DFT results

compound	space group	method	result
β-K2Hg3Ge2S8	-	r2SCAN+rVV10	formation energy -0.66 eV/atom
CuHg2InS4	No. 31	HSE06 with spin–orbit coupling	thermoelectric power of the undoped crystal at 600 K -503 uV/K; thermoelectric power of the undoped crystal at 900 K -330 uV/K